DFT results

Compound	Functional	Remark	Result
GaP0.5625As0.4375/GaP heterojunction, pseudomorphic on GaP(001)	HSE06+SOC	-	conduction band lineup (GaP measured from GaP0.5625As0.4375) 0.013 eV; valence band lineup (GaP0.5625As0.4375 measured from GaP) 0.353 eV; calculated Eg(GaAs0.4375P0.5625) 1.851 eV; calculated Eg(GaP) 2.218 eV
LaY0.75Sc0.25O3/Pb0.5Ba0.5HfO3 heterojunction, pseudomorphic on Pb0.5Ba0.5HfO3(001)	a dielectric-dependent hybrid+SOC	this method failed a lab check: barrier for electrons	conduction band lineup (Pb0.5Ba0.5HfO3 measured from LaY0.75Sc0.25O3) -1.865 eV
Al0.4375In0.5625P/In0.4375Al0.1875Ga0.375P heterojunction, pseudomorphic on GaAs(001)	HSE06+SOC	-	conduction band lineup (In0.4375Al0.1875Ga0.375P measured from Al0.4375In0.5625P) 0.074 eV; valence band lineup (Al0.4375In0.5625P measured from In0.4375Al0.1875Ga0.375P) -0.100 eV; calculated Eg(In0.5625Al0.4375P) 2.203 eV; calculated Eg(In0.4375Al0.1875Ga0.375P) 2.177 eV
KTaO3/Na0.5K0.5TaO3 heterojunction, pseudomorphic on PbTiO3(001)	a dielectric-dependent hybrid+SOC	this method failed a lab check: barrier for electrons	conduction band lineup (Na0.5K0.5TaO3 measured from KTaO3) 0.140 eV